First-principles data

## diffusion of the interstitial Cu along the Σ13 (320)[001] symmetric tilt grain boundary in rock-salt TiN
PBEsol results
remark: not checked against measurements
segregation energy relative to the same defect in bulk TiN (negative = favourable): -6.90 eV